Ca3 Ge1 S4 in #59 | HSE | volume: 22.7 Å^3/atom
Au8 Ni1 in #139 | revTPSS | volume: 16.3 Å^3/atom
LaPtSi in I41md | r²SCAN | volume: 22.2 Å^3/atom
Cu1 O6 Ru1 Sr2 in #8 | r²SCAN | volume: 11.9 Å^3/atom
Rb2GdScO4 in P2/c | HSE | volume: 16.2 Å^3/atom
B14 Li2 Na1 Ti6 in #166 | r²SCAN | volume: 9.9 Å^3/atom
Ti20Ga9Sn6 in P63/mcm | r²SCAN | volume: 17.2 Å^3/atom
Cl3 Mg2 S2 in #5 | r²SCAN | volume: 25.7 Å^3/atom
Hf1 Pd2 Zr2 in #129 | GGA-PBEsol | volume: 18.7 Å^3/atom
Mg11RuW12O48 in P2, no spin | r2SCANh | volume: 10.8 Å^3/atom
Ag1 Cu2 S4 Sb1 in #82 | HSE06+D3 | volume: 20.1 Å^3/atom
Ni5Al6 in Cmcm | r²SCAN | volume: 12.5 Å^3/atom